{"compound": "Ca3SiO", "space_group": "Imma", "system": "uniaxially strained by -3.6% along [010], zero transverse strain", "method": "PET-MAD-S 1.6 (machine-learned potential)", "energy relative to the unstrained cell [meV/atom]": 12.65, "uniaxial stress, positive in tension [GPa]": -5.652}
{"compound": "Zn4Al3GaAs4O4", "space_group": "P1", "method": "HSE", "formation energy [eV per atom]": -1.0}
{"compound": "Rb2PdSeS", "space_group": "C2/m", "method": "HSE", "bulk modulus [GPa]": 31}
{"compound": "InGa3Al2P6", "space_group": "Cm", "method": "r²SCAN", "lowest optical phonon at the zone centre (negative if imaginary) [cm⁻¹]": 62.11}
{"compound": "ordered Hg0.5Zn0.5Se", "space_group": "Pmc21", "method": "Stillinger-Weber (force field)", "bulk modulus [GPa]": 58}
{"compound": "NbMo4Pt2Ru", "space_group": "P-4m2", "method": "r2SCAN+SOC", "volume [Å³ per atom]": 16}
{"compound": "CaLa2SnO", "space_group": "P4/mmm", "method": "GGA-PBEsol", "density of states within about 0.2 eV of the Fermi level [states/eV per atom]": 0.840, "shear modulus (Hill average) [GPa]": 36.26, "Young's modulus (Hill average) [GPa]": 93.00, "elastic constant C11 [GPa]": 132.2, "elastic constant C12 [GPa]": 34.09, "elastic constant C13 [GPa]": 51.13}
{"compound": "HfZr2Ru3", "space_group": "P4/mmm", "system": "[001] axis strained uniaxially by -3%", "method": "r²SCAN", "volume [Å³ per atom]": 17}
{"compound": "NbTiC", "space_group": "P4/nmm", "method": "mBEEF", "volume [Å³ per atom]": 13}
{"compound": "MnC2N2SeS", "space_group": "Cm", "method": "rVV10", "remark": "not the ground state", "volume [Å³ per atom]": 19}
{"compound": "ZrNi5As", "space_group": "P4/mmm", "system": "lattice fixed to that of ZrPd5As", "method": "HSE", "theoretical band gap [eV]": 0.0}
{"compound": "CaZn2PBr3", "space_group": "Pm", "method": "evGW0@r2SCAN", "theoretical band gap [eV]": 3.5}
{"compound": "LiGdPtGe2", "space_group": "I-4m2", "method": "GGA-PBEsol", "transverse speed of sound in a polycrystal [km/s]": 2.381, "elastic Debye temperature [K]": 304.1}
{"compound": "ordered CaS0.75Se0.25", "space_group": "P4/mmm", "system": "external pressure of 1 GPa", "method": "GGA-PBEsol", "volume [Å³ per atom]": 23}
{"compound": "GeSiS2Se2", "space_group": "C2", "method": "PET-OMat-S (machine-learned potential)", "lowest optical phonon at the zone centre (negative if imaginary) [cm⁻¹]": 51.53, "mean lattice thermal conductivity at 300 K [W/(m K)]": 4.506, "mean lattice thermal conductivity at 300 K with a single isotope of each element [W/(m K)]": 4.623}
{"compound": "YLaAgCu", "space_group": "F-43m", "method": "PET-OMat-S (machine-learned potential)", "formation energy [eV per atom]": -0.2}
{"compound": "Sr2Ir2AlSi", "space_group": "P4mm", "system": "-4.5% biaxial strain parallel to (001), zero out-of-plane strain", "method": "TM", "density of states within about 0.2 eV of the Fermi level [states/eV per atom]": 0.623, "energy relative to the unstrained cell [meV/atom]": 68.71, "mean in-plane stress, positive in tension [GPa]": -11.26}
{"compound": "Mo2CuAl5", "space_group": "P4/mmm", "method": "WC", "theoretical band gap [eV]": 0.0}
{"compound": "MoVC2", "space_group": "P63/mmc", "method": "HSE", "density of states within about 0.2 eV of the Fermi level [states/eV per atom]": 0.552}
{"compound": "HgMg3S3Se", "space_group": "R3m", "method": "PET-OMAD-S (machine-learned potential)", "elastic constant C44 [GPa]": 13.37, "Poisson's ratio (Hill average)": 0.372, "longitudinal speed of sound in a polycrystal [km/s]": 4.362, "transverse speed of sound in a polycrystal [km/s]": 1.971, "elastic Debye temperature [K]": 229.2}
{"compound": "ZrAs2O6F2", "space_group": "P-3m1", "method": "GAM", "remark": "doubtful", "hole mass (harmonic mean over directions) [m_e]": 2.469}
{"compound": "HfAg2In", "space_group": "Fm-3m", "method": "PET-OMAD-S (machine-learned potential)", "shear modulus (Hill average) [GPa]": 24.77, "Young's modulus (Hill average) [GPa]": 69.25, "elastic constant C11 [GPa]": 119.8, "elastic constant C12 [GPa]": 109.3, "elastic constant C44 [GPa]": 59.79, "Poisson's ratio (Hill average)": 0.398}
{"compound": "LuSc2InN4", "space_group": "I4/mmm", "method": "GGA-PBEsol", "elastic constant C33 [GPa]": 351.4, "elastic constant C44 [GPa]": 139.6, "Poisson's ratio (Hill average)": 0.223, "longitudinal speed of sound in a polycrystal [km/s]": 7.049, "transverse speed of sound in a polycrystal [km/s]": 4.207, "elastic Debye temperature [K]": 604.2}
{"compound": "TiWP", "space_group": "Pmmn", "method": "GGA-PBEsol", "bulk modulus [GPa]": 215}
{"compound": "LaZn4Si3", "space_group": "P4/mmm", "method": "r²SCAN", "density of states within about 0.2 eV of the Fermi level [states/eV per atom]": 0.201}
{"compound": "BaAuH3", "space_group": "R3m", "method": "LDA", "theoretical smallest direct gap [eV]": 2.296}
{"compound": "Ca2Si3", "space_group": "C2/m", "method": "r²SCAN", "density [g/cm³]": 2.358, "mean distance to the nearest neighbour [Å]": 2.578, "lattice constant a [Å]": 6.065, "lattice constant b [Å]": 5.919, "lattice constant c [Å]": 6.485, "β of the conventional cell [°]": 95.87}
{"compound": "WRh2Al", "space_group": "I4/mmm", "method": "r²SCAN", "volume [Å³ per atom]": 14}
{"compound": "Li3AgBr3I", "space_group": "Cm", "method": "r²SCAN", "remark": "without LO-TO splitting", "highest zone-center phonon frequency [cm⁻¹]": 337}
{"compound": "SrPtGe2", "space_group": "R-3m", "method": "BEEF-vdW", "volume [Å³ per atom]": 23}
{"compound": "Mo2TiSi3", "space_group": "Amm2", "system": "+0.75% uniaxial strain along [010]", "method": "r²SCAN", "volume [Å³ per atom]": 14}
{"compound": "BaSr2Ca3As6", "space_group": "R32", "method": "r²SCAN", "volume [Å³ per atom]": 30}